{"compound": "TaMoCo4ZnGa", "space_group": "P4/mmm", "method": "r2SCAN", "largest atomic moment [μB]": 1.14, "magnetisation [T]": 0.46, "size of the spin polarisation at Fermi level [%]": 99, "lead of parallel spins over the best other order [meV per magnetic atom]": 99.6}
{"compound": "MoMnC", "space_group": "Fdd2", "method": "r2SCAN", "largest atomic moment [μB]": 2.89, "magnetisation [T]": 0.00, "size of the spin polarisation at Fermi level [%]": 0.00, "lead of parallel spins over the best other order [meV per magnetic atom]": -43}
{"compound": "CaTi5Ag", "space_group": "P21/m", "method": "r2SCAN", "largest atomic moment [μB]": 0.77, "magnetisation [T]": 0.00, "size of the spin polarisation at Fermi level [%]": 0.00}
{"compound": "GdB2C", "space_group": "Pbam", "method": "r2SCAN", "remark": "the magnetic order is undecided", "largest atomic moment [μB]": 6.97, "magnetisation [T]": 0.00, "size of the spin polarisation at Fermi level [%]": 0.00, "lead of parallel spins over the best other order [meV per magnetic atom]": -4}
{"compound": "NbV3Mn6", "space_group": "P4/mmm", "method": "r2SCAN", "largest atomic moment [μB]": 3.32, "magnetisation [T]": 0.00, "size of the spin polarisation at Fermi level [%]": 0.00}
{"compound": "AgNi3Fe2O4(BO3)2", "space_group": "P21/c", "method": "r2SCAN+U", "largest atomic moment [μB]": 3.94, "magnetisation [T]": 0.46, "lead of parallel spins over the best other order [meV per magnetic atom]": -22}
{"compound": "Al2TiS4", "space_group": "Fd-3m", "method": "r2SCAN+rVV10", "largest atomic moment [μB]": 1.31, "magnetisation [T]": 0.00, "size of the spin polarisation at Fermi level [%]": 0.00, "lead of parallel spins over the best other order [meV per magnetic atom]": -6}
{"compound": "TiVAs2", "space_group": "P-3m1", "method": "r2SCAN", "largest atomic moment [μB]": 1.85, "magnetisation [T]": 0.00, "size of the spin polarisation at Fermi level [%]": 0.00, "lead of parallel spins over the best other order [meV per magnetic atom]": -115}
{"compound": "ZrFe2Cu", "space_group": "I4/mmm", "method": "r2SCAN", "remark": "the magnetic order is undecided", "largest atomic moment [μB]": 2.76, "magnetisation [T]": 0.00, "size of the spin polarisation at Fermi level [%]": 0.00, "lead of parallel spins over the best other order [meV per magnetic atom]": -2}
{"compound": "TiV2S7", "space_group": "P-1", "method": "r2SCAN+rVV10", "remark": "the magnetic order is undecided", "largest atomic moment [μB]": 1.23, "magnetisation [T]": 0.06, "size of the spin polarisation at Fermi level [%]": 75, "lead of parallel spins over the best other order [meV per magnetic atom]": -4}
{"compound": "YTi15O24", "space_group": "Cm", "method": "r2SCAN+U", "remark": "the magnetic order is undecided", "largest atomic moment [μB]": 0.70, "magnetisation [T]": 0.00}
{"compound": "TbFeSi", "space_group": "Pnma", "lab value": "TbFeSi (PbFCl type, P4/nmm): saturation moment per atom 1.37 μB", "method": "r2SCAN", "remark": "4f moments left out", "largest atomic moment [μB]": 2.63, "magnetisation [T]": 0.00, "size of the spin polarisation at Fermi level [%]": 0.00, "lead of parallel spins over the best other order [meV per magnetic atom]": -96}
{"compound": "Y2Mn3Ga", "space_group": "R-3m", "method": "r2SCAN", "largest atomic moment [μB]": 3.88, "magnetisation [T]": 0.00, "size of the spin polarisation at Fermi level [%]": 0.00, "lead of parallel spins over the best other order [meV per magnetic atom]": -111}
{"compound": "K3Mn5Al2Ti2O18", "space_group": "P1", "method": "r2SCAN+rVV10", "remark": "the magnetic order is undecided", "largest atomic moment [μB]": 3.13, "magnetisation [T]": 0.00, "lead of parallel spins over the best other order [meV per magnetic atom]": -26}
{"compound": "ZnFeO2", "space_group": "Amm2", "method": "r2SCAN+U", "largest atomic moment [μB]": 3.28, "magnetisation [T]": 0.00, "lead of parallel spins over the best other order [meV per magnetic atom]": -88}
{"compound": "MnZrSe3", "space_group": "P-1", "method": "r2SCAN+rVV10", "largest atomic moment [μB]": 4.25, "magnetisation [T]": 0.00, "lead of parallel spins over the best other order [meV per magnetic atom]": -30}